Compound; Space group; System; Theory; Remark; Result
Rb2TiF5; P4/mmm; -; r²SCAN; -; "density of states within about 0.2 eV of the Fermi energy 0.281 states/eV per atom; spin polarization near the Fermi level 100 %; maximum local spin moment 0.903 μB"
Hg2Zn3S3Te2; R3m, #160; -; rev-vdW-DF2; -; calculated bandgap 0.00 eV
Si5S6; C2/m; -; r²SCAN-L; doubtful: it includes the strain energy of another functional's geometry; formation energy per atom -0.07 eV atom⁻¹
Zr2MoGe2; P4/mbm, #127; -; r²SCAN; -; "crystal density 7.878 g/cc; mean NN distance 2.625 Å; lattice constant a 6.827 Å; cell parameter along the c axis 3.832 Å; average Zr-site bond length (6 nearest neighbors) 2.791 Å"
Ge7S2SeTe4; R3m, #160; under biaxial strain of -0.8% in the (0001) plane; r²SCAN; -; "energy difference ΔE with respect to the unstrained lattice 1.020 meV per atom; mean in-plane normal stress in the tension-positive convention -0.770 GPa"
HfCoGe; Pnma; -; vdW-DF; -; density of states within about 0.4 eV of the Fermi energy 0.694 states/eV per atom
CdHgZn3Se5; Imm2, #44; under biaxial strain of +1% in the (001) plane; r²SCAN; -; electron effective mass m* 0.09 m_e
AuSnBi; R-3m; -; rVV10; -; "stiffness matrix element C33 63.22 GPa; stiffness matrix element C44 14.34 GPa; Poisson's ratio (Hill) 0.423"
GaBN2; P-6m2; at 4 GPa; HSE06+D3; -; volumetric strain -12.58 %
TaNb2Cr4Mo; Pmmm, #47; -; MACE-MPA-0 (machine-learned potential); -; "modulus of rigidity (Hill average) 79.05 GPa; modulus of elasticity (Hill average) 213.5 GPa; Poisson's ratio (Hill) 0.351; polycrystalline longitudinal elastic wave velocity v_l 6.038 km s⁻¹; isotropic aggregate V_S 2.896 km s⁻¹; Debye temperature (elastic) 395.1 K"
RaSrSTe; R3m, #160; at the lattice parameters of BaSrSTe; PET-MAD-S 1.6+D3(BJ) (machine-learned potential); -; bulk modulus K 48 GPa
MoW2S4Se2; P-3m1, #164; -; r²SCAN+rVV10; -; calculated bandgap 0.00 eV
LaFCl2; R3m; +1% uniaxial strain along [1-100]; PET-MAD-S 1.6+D3(BJ) (machine-learned potential); -; average volume per atom 23.3 Å^3/atom
FeCo6Ga3; P21/m, #11; [100] axis strained uniaxially by +3%; GGA-PBEsol; -; "distance from gallium to the furthest atom in its first coordination sphere 2.954 Å; average strain perpendicular to the loading direction -0.974 %"
MgTi3Pt4; R-3m, #166; -; EAM (force field); -; average volume per atom 16.9 Å^3/atom
In3Al3Sb2As4; P3m1, #156; -; AM05; -; average volume per atom 28.1 Å^3/atom